DFT (r2SCAN) gives NiAuIn2 [P-3m1] a lattice constant a of 4.178 Å, a lattice constant c of 5.205 Å, a density of 10.24 g/cm³, a mean distance to the nearest neighbour of 2.625 Å and a shortest distance between two atoms of 2.602 Å.